ordered Hf0.5Zr0.5TaSe4 (Cm), vanadium on the tantalum site (site 2 of 2), 1 out of 4 | HSE06 (remark: doubtful: it includes the strain energy of another functional's geometry) | energy of substitution -0.76 eV
intermetallic Pd2In (C2/m), (110) facet, 3.7 Å thick film | BEEF-vdW | calculated energy gap 0.00 eV
ordered ZnS0.25Se0.25Te0.5 (R3m), S_Te[0] center (site 1 of 2), 32-atom host supercell, chemical potentials taken from the elemental phases | r2SCAN | formation energy E_f -0.79 eV
Chevrel phase CeMo6Se8 (R-3), Mo_Se[0] center (3-fold site), simulation box of 30 atoms | MS-PBEl (remark: doubtful: the moment doesn't fit the electron count, so bands are partly filled on this k-mesh) | total magnetization of the cell 2.124 μB | maximum local spin moment 0.885 μB
F2 O1 Sb2 Sr2 Zr2 (I4/mmm), (100) facet, 4.3 Å thick film | BLYP | E_vac − EF 2.51 eV
intermetallic BaMgAuZn (R3m), Va_Mg[0] center, simulation box of 32 atoms | PBEsol | average DOS within approximately ±0.4 eV of the Fermi level 0.583 states/eV per atom
alpha-As2Te3 (C2/m), Fe_Te center (site 3 of 3), 1 out of 18 | r2SCAN+rVV10 | calculated widest band gap in the vicinity of the Fermi level 0.277 eV | calculated energy separation between the highest filled and lowest empty states 0.277 eV [experiment: undoped As2Te3 (C2/m): band gap 1.0 eV (298 K)]
intermetallic Mg2Pd3Sn2 (R3m), (11-20) facet, 6.7 Å thick film | optPBE-vdW | average DOS within approximately ±0.2 eV of the Fermi level 0.481 states/eV per atom
intermetallic Pt2AuSn4, film, in (0001) orientation,, around 9 Å in thickness, indices relative to the ordered structure's axes, outermost Sn exchanged for Ge | WC | E_vac − EF 4.54 eV
Al1 In5 P1 Sb5 (P1), P_Sb[0] center (site 2 of 5), simulation box of 36 atoms | HISS | calculated widest band gap in the vicinity of the Fermi level 0.553 eV | calculated energy separation between the highest filled and lowest empty states 0.553 eV
KNa2VSe4 (I-42m), (100) surface, 7.5 Å film | PBEsol | E_vac − E_CBM 4.50 eV
intermetallic MnCo3Ga4 (P4/mmm), (110) facet, 7.9 Å thick film | HSE06 | magnetic moment 1.03 μ_B/atom
Pt2Si (platinum silicide) (P31m), Rh_Pt center (11-fold site), 1 out of 18 | rev-vdW-DF2 | average DOS within approximately ±0.4 eV of the Fermi level 0.273 states/eV per atom
Ni2B (nickel boride) (Fm-3m), (110) facet, 8.5 Å thick film | HSE06 | calculated energy gap 0.00 eV [experiment: bulk Ni2B (I4/mcm): band gap 0 eV (metallic, no gap)]
intermetallic PtAl, film, in (110) orientation,, t ≈ 9 Å, outermost Al atoms replaced with In | r2SCAN | E_vac − EF 3.99 eV
intermetallic Mg3Y3PdGa2 (P31m), Mg_Ga[0] center, 27-atom host supercell, chemical potentials taken from the elemental phases | PBEsol | formation energy E_f 1.90 eV
L21 TaCo2Al, Pd_Co center, 1 out of 16 | PBEsol | energy of substitution 0.51 eV
ZrPtSe4 (zirconium platinum selenide) (C2/m), atomically thin sheet, 2-layer | HSE06+D3 | nearest-neighbor distance averaged over all atoms 2.563 Å | height difference Δz between the highest and lowest atoms 9.776 Å | mean interlayer spacing ⟨d⟩ 6.330 Å
CaBi2O4 (calcium bismuth oxide) (R-3m), atomically thin sheet, 2-layer | r2SCAN+rVV10 | average electron effective mass 1.00 m₀
intermetallic Fe4CoGa (P4/mmm), (101) facet, 10.8 Å thick film | PET-OMat-S (machine-learned potential) | surface energy γ 2.09 J/m²
ordered Mg0.25Cd0.75Te (P-43m), Cu_Cd center, 1 out of 12 | HSE06 | calculated widest band gap in the vicinity of the Fermi level 1.466 eV
TiRuP (P-62m), (10-10) surface, 16.1 Å film | r2SCAN | surface energy γ 2.49 J/m²
MnCu2Zn6 (C2/m), (001) surface, 11.3 Å film | PBEsol (remark: not the ground state) | surface energy γ 1.32 J/m²
intermetallic Hf4CuGa (P4/mcc) | r2SCAN+SOC (remark: doubtful: it includes the strain energy of another functional's geometry) | heat of formation -0.27 eV per atom
intermetallic Ti6CuNi (P4/mmm) | PET-OMat-S (machine-learned potential) | ΔH_mix relative to Ti3Cu (P4/mmm) and Ti3Ni (P4/mmm) 13.07 meV/atom
RbAlSbH (R3m), (11-20) surface, 17.5 Å film | r2SCAN+SOC | ionization potential (IP) 3.73 eV
monoclinic wolframite-type CuWO4, (001) facet, 5.0 Å thick film | HSE06 (remark: not the ground state) | calculated energy gap 3.20 eV [experiment: bulk CuWO4 (P-1): band gap 2.3 eV]
Co2AgS4 (cobalt silver sulfide) (I41/amd), B_S center, 1 out of 16 | PBEsol | a 6.699 Å | cell parameter along the c axis 9.666 Å | mean distance between the dopant and its 4 nearest neighbours 2.058 Å | ΔV_atom/V_atom -1.763 %
ordered In0.375Ga0.125Al0.5Sb0.875As0.125 (Pm) | vdW-DF2 | heat of formation -0.25 eV per atom
MgMn2F6 (R-3), (0001) surface, 10.1 Å film | r2SCAN+rVV10 | E_vac − E_CBM 3.14 eV
ZrTi4Mn (C2/m), (010) surface, 8.9 Å film | HSE06 | average DOS within approximately ±0.2 eV of the Fermi level 0.699 states/eV per atom
Sc2Fe3Cu (P63/mmc), (10-10) surface, 12.5 Å film | r2SCAN+rVV10 | magnetic moment 1.02 μ_B/atom